C dangling bond (backed by three C, a C on a Si site of the top layer) with added SH near the interface of SiO2 on the polar faces of 4H-SiC (model 4), 1.1 Å into the 4H-SiC from interface 1, the Si face, (0001), of 4H-SiC against SiO2 by HSE (remark: one site in one model; the site was built around H, so may be tight; a lower structure may be missing; its depth differs with its charge; not checked against measurements) => passivation reaction energy (negative if exothermic) exchanging atoms with orthorhombic S8 and H2 molecules (Fermi level at mid-gap of 4H-SiC) -0.39 eV, passivation reaction energy (negative if exothermic) from H$_{2}$S, releasing 1/2 H$_{2}$, Fermi level at mid-gap of 4H-SiC 0.04 eV